Calculated properties

SiH4 adsorbed on amorphous Al2O3 with 7.2 F per nm², coverage 0.90 per nm², intact
functional: ωB97M-V//r2SCAN+rVV10
remark: not checked against measurements; one small patch, and a learned potential made the glass; the surface is metastable, as it has a lower form
adsorption energy (negative if bound): -0.46 eV

Si3H8/α-cristobalite SiO2(101), single-silanol density 4.9 nm⁻², coverage 0.61 × 10¹⁴ cm⁻², molecular state
functional: ωB97M-V//r2SCAN+rVV10
remark: the same calculation in r2SCAN+rVV10 missed its lab check
adsorption energy (negative if bound): -0.54 eV

Hf(NMe2)4 adsorbed on bare monoclinic HfO2(-111), coverage 0.76 × 10¹⁴ cm⁻², molecular state
functional: RPA+rSE@PBEsol//r2SCAN+rVV10
remark: not checked against measurements
adsorption energy (negative if bound): -4.06 eV

PH3 adsorbed on Si(100)-(2×1), with one Cl on each dimer atom, coverage 0.85 per nm², intact
functional: RPBE-D3//r2SCAN+rVV10
remark: not checked against measurements
adsorption energy (negative if bound): -0.14 eV

MoO2Cl2 on p(2×1)-O/Mo(110), 0.5 ML O in threefold hollows, coverage 0.89 × 10¹⁴ cm⁻², molecular state
functional: r2SCAN+rVV10
remark: not checked against measurements; partly dissociated, with a bond stretched by over 18%
adsorption energy (negative if bound): -2.54 eV

GeH4 on the Ru(0001) surface covered by one monolayer of H occupying fcc threefold hollows, coverage 0.99 × 10¹⁴ cm⁻², molecular state
functional: r2SCAN+rVV10
remark: not checked against measurements
adsorption energy (negative if bound): -0.23 eV